First-principles data

Calculations on B3PN2 in Cmcm with rVV10 (remark: doubtful: the cells may differ in a second way, such as a distortion that only some of them made, so their differences needn't come from the stated change) yield a m$_e$* of 0.57 m₀.
With DFT-r2SCAN, we obtain for CaS2 in I4/mcm a m$_e$* of 0.58 m₀.
With DFT-r2SCAN, we obtain for Sc2SiO5 in I41/amd a m$_e$* of 0.80 m₀.
With DFT-PBEsol, we obtain for KAsTe$_2$ in R3m a m$_e$* of 0.11 m₀.
With DFT (LDA), we obtain for BiSbS$_2$Br$_2$ in P$\bar{1}$ a m$_e$* of 0.27 m₀.
Calculations on Be$_3$ZnSeTe$_3$ in Pm with DFT-PBEsol yield a m$_e$* of 0.28 m₀.
With r2SCAN+SOC, we obtain for CsRbLiInH$_6$ in P3m1 a m$_e$* of 0.45 m₀.
With r2SCAN+rVV10, we obtain for Bi$_2$Sb$_2$STe$_5$ in R3m a m$_e$* of 0.24 m₀.
Calculations on Mg$_2$ScNbO$_6$ in R3 with DFT-PBEsol (remark: doubtful) yield a m$_e$* of 2.08 m₀.
With mBEEF, we obtain for SrPdBr$_6$ in R$\bar{3}$m (remark: doubtful) a m$_e$* of 0.32 m₀.
With optB88-vdW, we obtain for InGaSSe in P6$_3$mc a m$_e$* of 0.15 m₀.
Calculations on Ba$_2$CdTe$_2$F$_2$ in P$\bar{4}$m2 with DFT-r2SCAN yield a m$_e$* of 0.29 m₀.
Calculations on Ga$_4$AsPSb$_2$ in I$\bar{4}$ with SCAN yield a m$_e$* of 0.03 m₀.
With DFT-PBEsol, we obtain for Mg4Sn3GeP8 in P1 (remark: doubtful) a m$_e$* of 0.89 m₀.
Calculations on NaCuF$_2$ in R$\bar{3}$m with DFT-PBEsol yield a m$_e$* of 1.09 m₀.
Calculations on BaCa$_4$Bi$_2$O$_2$ in Pmm2 with MS1 yield a m$_e$* of 0.17 m₀.
With DFT (LDA), we obtain for InGa2S2Se in Cm a m$_e$* of 0.26 m₀.
With r2SCAN+D3(BJ), we obtain for Mg$_2$Zn$_2$SnGeO$_8$ in C2/m a m$_e$* of 0.28 m₀.
With DFT-HSE06, we obtain for CdMgZn$_2$Te$_4$ in I$\bar{4}$ a m$_e$* of 0.13 m₀.
Calculations on cesium hexabromozirconate in P$\bar{3}$m1 with DFT-PBEsol (remark: doubtful) yield a m$_e$* of 1.76 m₀.
Calculations on Cd$_2$Be$_2$STe$_3$ in P3m1 with vdW-DF3-opt1 yield a m$_e$* of 0.16 m₀.
Calculations on YScGeO5 in C2/c with DFT-PBEsol yield a m$_e$* of 0.44 m₀.
With TASK, we obtain for Li$_2$PbSe$_2$ in P$\bar{3}$m1 (remark: doubtful) a m$_e$* of 0.34 m₀.
Calculations on CaCdO$_2$ in R$\bar{3}$m with DFT-PBEsol yield a m$_e$* of 0.28 m₀.